First-principles data

MgO (magnesium oxide), point defect Ce_Mg, net charge +2 e
functional: GGA-PBEsol
Ce–O interatomic distance (6 closest O neighbours): 2.18 Å
Ce–O bond-stretching stiffness for each of the 6 O atoms closest to Ce: 8.5 eV/Å²